First-principles data

1. YAuH2O4 (Pm, No. 6): GGA-PBE (remark: doubtful: the cell and its end members may not have kept one structure) ΔE_mix vs. Pmn21 YHO2 and Pmn21 AuHO2 76.97 meV/atom